DFT results

Compound  System  Theory  Remark  Thermodynamic transition level ε(+2/+1) relative to the 4H-SiC valence band maximum [eV]  +2/+1 defect level measured down from the conduction-band bottom of 4H-SiC [eV]  Et − Ev (+2/+1), a-SiO2 [eV]  Separation between the amorphous SiO2 conduction-band edge and the +2/+1 trap level, EC − Et [eV]
Si substituting for C near the SiO2/4H-SiC interfaces on the (0001) and (000-1) faces, model 3  6.4 Å into the 4H-SiC from interface 1, the Si face, (0001), of 4H-SiC against SiO2, at a site bonded to 4 Si  HSE  one site in one model; one charge is only metastable; this method missed its lab check  -0.20  3.34  2.23  5.24